Calculated properties

1. ScNbP [Pnma], B at an interstitial site (B_i): r²SCAN binding energy of one added B atom -0.98 eV, volume that one added B atom takes up 8.8 Å³, change of the cell's net moment with one B atom added 0.00 μB
2. InTe5 [Cm], interstitial B: r2SCAN+rVV10 (remark: with the framework broken) binding energy of one added B atom -0.53 eV